Computed values

We ran ωB97M(2)//PBE0-D3(BJ) on the gas-phase reaction MoF3Cl2 → MoF3Cl + Cl and found that its bond dissociation enthalpy at 298 K is 244.9 kJ mol⁻¹.
We ran DFT-r2SCAN on a tungsten substitutional on gallium in zinc-blende GaP in F-43m, No. 216 (defect charge of -1) and found that its off-center displacement of W is 0.00 angstrom.
When the reaction Ru(CH2CHCHCH2)(PhEt)* → Ru(CH2CHCHCH2)* + PhEt* on Ru(0001) precovered with 3.8 NH per nm² (1.59 nm² cell, PhEt: ethylbenzene) is calculated with harmonic transition-state theory on rev-vdW-DF2 (remark: this method missed its lab check on clean surfaces' barriers; may be too fast, as any rise to the separated fragments isn't counted), the log10 of the reactive sticking probability at 300 °C, assuming no blocking by the layer is 0.0.
We ran B2GP-PLYP-D3(BJ)//ωB97X-D3(BJ) on gaseous W(CO)(N2)⁺ (sextet, cation of: carbonyl(dinitrogen)tungsten) and found that its electronic energy difference E(quartet) − E(sextet) is 0.37 eV.
When the gas-phase dissociative electron attachment e⁻ + GeHEt → GeEt + H⁻ is calculated with ωB97M-V//ωB97X-D3(BJ) (remark: not checked against measurements), the 0 K thermochemical threshold energy is 2.14 eV.
We ran HSE06 ΔSCF on r2SCAN+rVV10 geometries on a surface Si atom (bonded to 3 N, and to O of the adsorbate; 2.3 Å below the adsorbate-free surface's top heavy atom) beside reacted RuCpEt(CO)2 (inserted into a surface Si-N bond) on amorphous Si3N4 with areal densities of 4.3 × 10¹⁴ NH2/cm² and 4.3 × 10¹⁴ NH/cm² (surface coverage 0.86 nm⁻²) (remark: its lab check passed, but had no case like this; one small patch, and a learned potential made the glass; the surface is metastable, as it has a lower form; other products may be lower) and found that its Si 2p3/2 binding energy (referenced to the vacuum level of the adsorbate-free surface, calibrated to one measured line) is 105.37 eV and its Si 2p3/2 relative binding energy (substrate line set to zero) is 0.10 eV.
When TaReSi in P-62m, No. 189 (after r2SCAN structural relaxation) is calculated with DFT-r2SCAN, the ⟨v_F⟩ is 2.99 ×10⁵ m/s.
We ran rev-vdW-DF2 on MoOCl4* → MoCl4* + O* on Mo(110) precovered with 8.0 Cl/nm² (lateral cell area: 1.12 nm²) (remark: this method missed its lab check on clean surfaces' barriers; the layer rearranges into a higher form than its reference, and a lower one may exist; it binds differently on the clean surface) and found that its E_TS(covered) − E_TS(clean), both relative to the gas phase is 5.05 eV.
When the reaction SiH2Cl* → SiH2* + Cl* on Si-terminated C54-TiSi2(111) is calculated with RPBE//rev-vdW-DF2 (remark: not checked against measurements), the reaction energy with each species adsorbed separately is 0.04 eV.
When the reaction [C2H5O]* + Ru(EtCp)2 → EtCp* + [C2H5O]Ru(EtCp) (Ru(EtCp)2 = bis(ethylcyclopentadienyl)ruthenium) at a full inhibitor layer of ethanol (bound by EtOH → C2H5O* + ½ H2; 5.4 per nm²) on bare Co(0001) (1.47 nm² cell) is calculated with r2SCAN+rVV10 (remark: not checked against measurements; a higher saddle may lie on the way; an inhibitor lifts off the surface, over an unknown barrier; an unconfirmed saddle), the apparent activation energy relative to the separated reactants is 2.90 eV and the barrier height measured from the adsorbed state is 3.54 eV.
When Ruddlesden-Popper Sr4Ti3O10 ((001) film clamped to the lattice of SrRuO3, space group Cmce, the ideal Ruddlesden-Popper cell's axes a ≤ b) is calculated with DFT (LDA) (remark: not checked against measurements; functionals disagree on whether it's polar; its symmetry isn't settled), the formal-charge ionic polarization is 0.0 μC/cm2.
When the [Ru(C2H4NO2)(H2O)4]2+ cation in aqueous media (octahedral, doublet, ligand bound by 1 O on N and 1 carbonyl O, protonated at amide N; ligand, in any protonation state: acetohydroxamate) is calculated with ωB97M-V/SMD//B3LYP-D4 with 12 explicit outer waters, the sum of IAO charges on the outer-shell water molecules is 0.63 e.
We ran harmonic transition-state theory on optB88-vdW//rev-vdW-DF2 on Si3H8* + I* → SiH3SiH2SiH2* + HI* on Si-terminated TaSi2(10-12) (remark: the same calculation in rev-vdW-DF2 missed its lab check on barriers; only an estimate, as no saddle converged) and found that its log10 of the reverse rate coefficient in s⁻¹ per surface site at 300 °C, for unit coverages of the reacting species is 8.7.
When the tetragonal (P42/nmc) phase of HfO2 doped with La on 6.25% of cation sites, with 1.56% of the O sites vacant for charge compensation (epitaxial constraint: polar phase (001), biaxial strain -1%, orientation of lowest energy for this phase, 1 SQS, Hf30La2O63) is calculated with DFT (LDA) (remark: not checked against measurements; the tetragonal cell is distorted, and is tetragonal only on average), the shortest axis of the pseudocubic unit cell is 4.953 angstrom, the intermediate edge length of the pseudocubic cell is 5.095 angstrom and the longest pseudocubic lattice parameter is 5.159 angstrom.
When regular O atom near the a-HfO2/a-InGaZn4O7 interface (2.0 Å into the amorphous InGaZn4O7 from interface 2, total charge +1, reaction: O-H → H on another O, sought towards the channel's middle) is calculated with HSE06 + transition-state theory with a kT/h prefactor (remark: one path at one site in one model; not checked against measurements), the log10 of the reverse-reaction rate per second with zero-point vibrational energy correction, 125 °C is -0.3 and the log10 of the reverse-reaction rate per second with zero-point vibrational energy correction, 400 °C is 5.3.
When an indium substitutional on silicon in 3C-SiC in F-43m, No. 216 (q = -1, defect density 1×10²⁰ cm⁻³, without phonon-carrier scattering) is calculated with PBEsol (partly with r2SCAN force constants) + T-matrix and Boltzmann transport (remark: the same calculation in r2SCAN missed its lab check on dopants that give free carriers; may not be converged in the phonon mesh; from a small supercell, whose images affect the defect strongly), the lattice thermal conductivity at 300 K with defect scattering from the mass difference only is 197 W/m·K.
When a selenium substitutional on oxygen in ZnInGaO4 in R3m, No. 160 (ordered structure, O site coordinated by 1 Ga and 3 Zn, neutral charge state, directionally averaged) is calculated with HSE06 (partly with r2SCAN force constants) + T-matrix and Boltzmann transport (remark: the same calculation in r2SCAN missed its lab check; the real, disordered material conducts heat much less well), the κ_L at 300 K with 1 × 10¹⁷ defects/cm³ is 25.4 W/m·K, the lattice thermal conductivity κ_L (300 K, 1e18 defects/cm³) is 25.2 W/m·K, the 300 K lattice thermal conductivity at a defect density of 1E19 cm-3 is 24.1 W/m·K, the lattice thermal conductivity at 300 K for a defect concentration of 1 × 10²⁰ cm⁻³ is 19.5 W/m·K and the κ_lat(300 K) at a defect concentration of 1×10²¹ cm⁻³ is 11.9 W/m·K.
We ran optB88-vdW//rev-vdW-DF2 on Si2 on the Al-terminated (110) surface of Al3Ta (remark: the same calculation in rev-vdW-DF2 missed its lab check) and found that its formation energy relative to SiH4(g) and H2(g) is 0.28 eV.
When Y on C's site in C in Fd-3m is calculated with G0W0 from r2SCAN + r2SCAN relaxation energies (remark: a charge may not be stable; not converged with the cell's size; an unsure finite-size correction; less sure for a partly filled d or f shell; the host's gap may be too narrow; a doubtful quasiparticle; not checked against measurements), the (2+/+) thermodynamic transition level above the valence band edge is 0.49 eV.
When gaseous ZrCl3(NEt2) (name: trichloro(diethylamido)zirconium) is calculated with ωB97X-D3(BJ), the shortest central atom–ligand distance d(Zr–Cl) is 2.339 angstrom, the maximum Zr–Cl distance (central atom to ligand) is 2.355 angstrom, the distance between Zr and N is 1.962 angstrom, the minimum Cl-Zr-Cl angle is 110 deg, the widest angle at zirconium between two Zr–Cl bonds is 112 deg and the minimum Cl-Zr-N angle is 106 deg.
We ran PBE0-D3(BJ) on the gas-phase reaction GaBr3(OH2) → GaBr3 + H2O and found that its interatomic distance from gallium to the oxygen atom of the leaving ligand in the reactant is 2.095 angstrom, its overall Wiberg-Mayer bond order between the leaving ligand and the rest of the complex is 0.32, its relaxed bond force constant k_relaxed for the bond that dissociates is 75 N/m, its Bader charge of the leaving ligand in the reactant is 0.07 e and its non-ZPE-corrected dissociation energy to fragments in their unrelaxed geometries is 92 kJ mol⁻¹.
We ran rev-vdW-DF2 with HSE06 band edges on the gold interstitial in wurtzite GaN in P63mc, No. 186 (chemical potentials referenced to the elemental phases) (remark: a lower state may be missing; not checked against measurements) and found that its formation energy with the Fermi level at midgap is 6.96 eV and its preferred defect charge q with the electron chemical potential at mid-gap is 1 e.
We ran DFT-HSE06 on YNiP in P63/mmc, No. 194 (after r2SCAN structural relaxation) and found that its ⟨v_F⟩ is 5.32 ×10⁵ m/s.
When α-quartz SiO2(0001) with initially 9.7 Q2 silanols (OH groups) per nm², after 5.6 HF per nm² have adsorbed (A = 1.44 nm² per surface cell) is calculated with r2SCAN+rVV10 (remark: from a provisional projection), the mean ICOHP for H-O pairs where the added H binds to 1 O is -9.04 eV and the mean BO(H–O) by ICOBI, added H bonded to 1 O is 0.73.